DFT results

* gaseous MoCl2(CO)3⁺, doublet, cation of: tricarbonyldichloromolybdenum: ωB97X-D3(BJ) Hirshfeld charge on the Mo atom 0.57 e, Hirshfeld charge on each Cl atom -0.04 e, least positive Hirshfeld charge on one carbonyl ligand 0.16 e, most positive Hirshfeld charge on one carbonyl ligand 0.20 e, Hirshfeld spin population on the Mo atom 0.72, Hirshfeld spin population on each Cl atom 0.11
* gaseous Mo(NtBu)Cl⁻, triplet, anion of: (tert-butylimido)chloromolybdenum: ωB97X-D3(BJ) Hirshfeld charge on the Mo atom -0.06 e, Hirshfeld charge on the tert-butylimido ligand -0.49 e, Hirshfeld charge on the Cl atom -0.45 e, Hirshfeld spin population on the Mo atom 2.13, Hirshfeld spin population on the tert-butylimido ligand -0.14, Hirshfeld spin population on the Cl atom 0.01
* gaseous MoCp2Br2, name: dibromobis(cyclopentadienyl)molybdenum: ωB97X-D3(BJ) Hirshfeld charge on the Mo atom 0.46 e, least positive Hirshfeld charge on one cyclopentadienyl ligand 0.07 e, most positive Hirshfeld charge on one cyclopentadienyl ligand 0.10 e, Hirshfeld charge on each Br atom -0.31 e
* gaseous MoCl(CO)⁺, quintet, cation of: carbonylchloromolybdenum: ωB97X-D3(BJ) Hirshfeld charge on the Mo atom 0.86 e, Hirshfeld charge on the Cl atom -0.09 e, Hirshfeld charge on the carbonyl ligand 0.23 e, Hirshfeld spin population on the Mo atom 3.58, Hirshfeld spin population on the Cl atom 0.22, Hirshfeld spin population on the carbonyl ligand 0.21
* gaseous MoO2(NEt2)⁻, singlet, anion of: (diethylamido)dioxomolybdenum: ωB97X-D3(BJ) Hirshfeld charge on the Mo atom 0.37 e, Hirshfeld charge on each O atom -0.51 e, Hirshfeld charge on the diethylamido ligand -0.35 e
* gaseous Mo(CO), name: carbonylmolybdenum: ωB97X-D3(BJ) Hirshfeld charge on the Mo atom 0.24 e, Hirshfeld charge on the carbonyl ligand -0.24 e, Hirshfeld spin population on the Mo atom 3.95, Hirshfeld spin population on the carbonyl ligand 0.05
* gaseous Mo(NtBu)2Me2⁺, doublet, cation of: bis(tert-butylimido)dimethylmolybdenum: ωB97X-D3(BJ) Hirshfeld charge on the Mo atom 0.83 e, Hirshfeld charge on each tert-butylimido ligand 0.14 e, Hirshfeld charge on each methyl ligand -0.05 e, Hirshfeld spin population on the Mo atom -0.21, Hirshfeld spin population on each tert-butylimido ligand 0.60, Hirshfeld spin population on each methyl ligand 0
* gaseous MoCpCl, name: chloro(cyclopentadienyl)molybdenum: ωB97X-D3(BJ) Hirshfeld charge on the Mo atom 0.44 e, Hirshfeld charge on the cyclopentadienyl ligand -0.15 e, Hirshfeld charge on the Cl atom -0.28 e, Hirshfeld spin population on the Mo atom 1.74, Hirshfeld spin population on the cyclopentadienyl ligand 0.21, Hirshfeld spin population on the Cl atom 0.05
* gaseous MoCl(PMe3)2⁻, triplet, anion of: chlorobis(trimethylphosphine)molybdenum: ωB97X-D3(BJ) Hirshfeld charge on the Mo atom -0.06 e, Hirshfeld charge on the Cl atom -0.45 e, least positive Hirshfeld charge on one trimethylphosphine ligand -0.31 e, most positive Hirshfeld charge on one trimethylphosphine ligand -0.17 e, Hirshfeld spin population on the Mo atom 1.73, Hirshfeld spin population on the Cl atom 0.04
* gaseous MoCl(OH)⁻, sextet, anion of: chloro(hydroxo)molybdenum: ωB97X-D3(BJ) Hirshfeld charge on the Mo atom -0.01 e, Hirshfeld charge on the Cl atom -0.54 e, Hirshfeld charge on the hydroxo ligand -0.45 e, Hirshfeld spin population on the Mo atom 4.70, Hirshfeld spin population on the Cl atom 0.15, Hirshfeld spin population on the hydroxo ligand 0.14
* gaseous MoCp(NO)⁺, doublet, cation of: (cyclopentadienyl)(nitrosyl)molybdenum: ωB97X-D3(BJ) Hirshfeld charge on the Mo atom 0.75 e, Hirshfeld charge on the cyclopentadienyl ligand 0.32 e, Hirshfeld charge on the nitrosyl ligand -0.07 e, Hirshfeld spin population on the Mo atom 1.58, Hirshfeld spin population on the cyclopentadienyl ligand 0.12, Hirshfeld spin population on the nitrosyl ligand -0.70
* gaseous MoH2Cl4, name: tetrachlorodihydridomolybdenum: ωB97X-D3(BJ) (remark: the neutral has a lower form) Hirshfeld charge on the Mo atom 0.63 e, Hirshfeld charge on each H atom -0.02 e, least positive Hirshfeld charge on one Cl atom -0.19 e, most positive Hirshfeld charge on one Cl atom -0.11 e